DFT results

We ran PBEsol ΔSCF on r2SCAN+rVV10 geometries on a surface Cu atom (bonded to O, and to Cl of the adsorbate; 0.7 Å below the adsorbate-free surface's top heavy atom; Cu-O 1.88 Å, Cu-adsorbate Cl 2.23 Å) beside reacted Si(nPr)Cl3 (split into C3H7Cl2Si (on Cu and O) and Cl (on Cu)) on bare, unpassivated (111) Cu₂O (surface concentration Γ = 0.81 nm⁻²) (remark: its lab check passed, but had no case like this; another termination may be more stable; the surface is metastable, as it has a lower form; includes a rearrangement of the slab; its calibration, in a metal, may not carry over; other products may be lower; less sure for a transition metal in a compound) and found that its binding energy E_b of the copper 2p3/2 level with respect to the vacuum level of the surface without adsorbates (calibrated to one measured line) is 937.79 eV.
When the removal of one surface atom as W(g) on W(110) with 3.5 F atoms per nm² coadsorbed with a pre-existing (2×1) half monolayer of O in three-fold hollow sites (cell area 1.13 nm²) is calculated with RPBE//r2SCAN+rVV10 (remark: not checked against measurements; an upper bound), the lowest removal energy found among the sites, with any ligands supplied by the surface is 8.36 eV.
When Se on O's site in β-Ga2O3 in C2/m (charge +1, spin 1/2, on the O site with 3 Ga at a mean 1.91 Å, about C1 symmetry) is calculated with HSE (remark: this charge is never the stable one), the combined contribution of all gallium atoms to the net spin magnetisation is 0.05 electrons, the combined contribution of all oxygen atoms to the net spin magnetisation is 0.39 electrons and the combined contribution of all selenium atoms to the net spin magnetisation is 0.56 electrons.
We ran optB88-vdW//rev-vdW-DF2 on the reaction Al(CH3)2* + NiCl2* → Al(CH3)2Cl* + NiCl* on Ni(111) (remark: this method puts whole depositions too far uphill; a bond is so stretched that an adsorbate may be little more than its pieces; a pose with a barely broken bond is lower) and found that its reaction energy for separately adsorbed reactants and products is 0.33 eV.